{"formula": "W-doped MgZnO2 (Pmc2₁), 6.25% W_Zn, 1.3×10²¹ cm⁻³", "case": "ordered alloy, periodic array of neutral dopants, at the undoped r2SCAN lattice, site symmetry 1, no spin-orbit coupling", "xc": "HSE06 on r²SCAN geometries", "remark": "not checked against measurements; another form is close in energy, and other methods may prefer it", "second-lowest majority-spin W d conduction-band level, mean energy above the VBM [eV]": 5.97, "second-lowest majority-spin W d conduction-band level bottom above the VBM [eV]": 5.88, "maximum energy of the second-lowest majority-spin W d level within the conduction band above the VBM [eV]": 6.09, "filling of the second-lowest majority-spin W d level in the conduction band [%]": 0.0, "second-lowest majority-spin W d conduction-band level weight on W [%]": 52}